DFT-PBEsol gives the zircon TbVO4 (100) surface (10.7 Å film) a surface formation energy of 0.56 J/m^2.
r2SCAN+rVV10 predicts that the orthorhombic HfNiGe2 (100) surface (Pmn21, no. 31) (5.8 Å film) (remark: doubtful: it includes the strain energy of another functional's geometry) has a surface formation energy of 1.59 J/m^2.
DFT-HSE06 gives the orthorhombic Sr2CeO4 (100) surface (Pbam, no. 55) (15.2 Å film) a surface formation energy of 1.13 J/m^2.
MS-B86bl predicts that the hexagonal HfRhGe (10-10) surface (P-62m, no. 189) (22.7 Å film) (remark: doubtful: it includes the strain energy of another functional's geometry) has a surface formation energy of 2.39 J/m^2.
DFT-r2SCAN predicts that the rhombohedral FeCuO3 (0001) surface (R-3, no. 148) (18.2 Å film) (remark: not the ground state) has a surface formation energy of 0.58 J/m^2.
DFT-r2SCAN predicts that the monoclinic Rh5Cu (110) surface (C2/m, no. 12) (6.8 Å film) has a surface formation energy of 2.58 J/m^2.
DFT-PBEsol gives the orthorhombic Cd2ZnS2Te (010) surface (Imm2, no. 44) (8.4 Å film) a surface formation energy of 0.37 J/m^2.
DFT-r2SCAN gives the tetragonal HfZr2CN2 (110) surface (I4/mmm, no. 139) (9.1 Å film) a surface formation energy of 1.62 J/m^2.
mBEEF predicts that the cubic MgHfCuZn (110) surface (F-43m, no. 216) (9.0 Å film) (remark: doubtful: it includes the strain energy of another functional's geometry) has a surface formation energy of 1.53 J/m^2.
DFT-r2SCAN predicts that the rhombohedral Mg2Pb3S3Se2 (11-20) surface (R3m, no. 160) (4.0 Å film) has a surface formation energy of 0.22 J/m^2.
DFT-PBEsol gives the monoclinic V2W5 (001) surface (C2/m, no. 12) (13.7 Å film) a surface formation energy of 4.06 J/m^2.
DFT-HSE06 predicts that the tetragonal LaPtRhGe2 (100) surface (P4/nmm, no. 129) (4.3 Å film) (remark: doubtful: it includes the strain energy of another functional's geometry) has a surface formation energy of 1.35 J/m^2.
DFT-PBEsol predicts that the monoclinic TaRh (001) surface (P2/m, no. 10) (18.1 Å film) has a surface formation energy of 2.52 J/m^2.
DFT-PBEsol predicts that the tetragonal Sc3Pd2 (110) surface (P4/mmm, no. 123) (9.2 Å film) has a surface formation energy of 1.24 J/m^2.
DFT-PBEsol gives the (010) surface of MgCdO2 (Pmmn) (9.0 Å film) a surface formation energy of 0.73 J/m^2.
BEEF-vdW predicts that the (101) surface of IrNiCu4 (P4/mmm) (10.1 Å film) (remark: doubtful: it includes the strain energy of another functional's geometry) has a surface formation energy of 1.74 J/m^2.